First-principles data

Calculations on gaseous TaOF (name: fluorooxotantalum) with ωB97M-V//ωB97X-D3(BJ) (remark: not checked against measurements; spin-contaminated; lacks the spin-orbit correction) yield a vertical detachment energy of the anion of 1.74 eV.